DFT results

r2SCAN gives low cristobalite (silicon(IV) oxide) (remark: doubtful: it includes the strain energy of another functional's geometry) an energy relative to the P3221 structure of 6.33 meV/atom.
optB88-vdW gives monoclinic B2NAs in Pm, No. 6 a density of states within about 0.4 eV of the Fermi level of 0.113 states/eV per atom.
rSCAN predicts that trigonal SnZrMoSe6 in P3m1, No. 156 has a calculated band gap of 0.00 eV.
PBEsol gives monoclinic ordered In0.5Ga0.5AlO3 in Cm, No. 8 (+3% isotropic strain within the (100) plane) a mean electron effective mass of 0.28 electron masses.
PBE gives rhombohedral CoRhAl4 in R-3m, No. 166 a density of states within about 0.2 eV of the Fermi level of 0.504 states/eV per atom.
LDA predicts that triclinic SnSeS in P1, No. 1 (+1% isotropic strain within the (001) plane) has a mean electron effective mass of 0.27 electron masses.
SevenNet-0 (machine-learned potential) predicts that trigonal ordered Mg0.25Zn0.75O in P3m1, No. 156 has a formation energy of -1.77 eV per atom.
MACE-MPA-0 (machine-learned potential) predicts that TiPbCSn in P3m1 has a formation energy of 0.72 eV per atom.
PBEsol gives orthorhombic TiWO5 in Amm2, No. 38 a formation energy of -2.47 eV per atom.
r²SCANh gives orthorhombic ordered Ge0.875Si0.125 in Pmn21, No. 31 a calculated smallest direct gap of 0.715 eV.
MACE-MPA-0 (machine-learned potential) gives Ga2AlPAs2 in P3m1 a lowest optical phonon at the zone centre (negative if imaginary) of 63.67 cm⁻¹.
LDA predicts that hexagonal ScTl2P2As in P-6m2, No. 187 has a density of states within about 0.2 eV of the Fermi level of 0.302 states/eV per atom.
LDA predicts that CrPS4 in C2/m has a net magnetic moment of 0.50 μB per atom.
LDA gives NbAs in Fm-3m a density of states within about 0.2 eV of the Fermi level of 0.882 states/eV per atom and a mean Fermi velocity of 5.369 10⁵ m/s.
PBE gives monoclinic InAl2N3 in Cm, No. 8 (-1.6% isotropic strain within the (100) plane) (remark: doubtful) a hole mass (harmonic mean over directions) of 1.091 m_e.
PBE+U predicts that cubic Na10EuCd12 in I-43m, No. 217 has a net magnetic moment of 0.31 μB per atom.